Simulation summary

Compound  Symmetry  Functional  Result
monoclinic Nb1 V3 W4 Zr4  P2/m  DFT-r2SCAN  average distance between Nb and its 6 nearest neighbours 2.707 Å; average distance between V and its 6 nearest neighbours 2.661 Å
YNbO4  P2/c  DFT-HSE06  average distance between Nb and its 6 nearest neighbours 2.019 Å
monoclinic ordered NbAs0.5P0.5  Cm  DFT-r2SCAN  average distance between Nb and its 6 nearest neighbours 2.587 Å
monoclinic Hf1 Nb1 Se8 Zr2  C2/m  r2SCAN+rVV10  average distance between Nb and its 6 nearest neighbours 2.623 Å; average distance between Hf and its 6 nearest neighbours 2.662 Å